Simulation summary

La₂Au₄AgSn (R-3m) by PBEsol -> electronic DOS in a window of about ±0.2 eV centered on the Fermi energy 0.395 states/eV per atom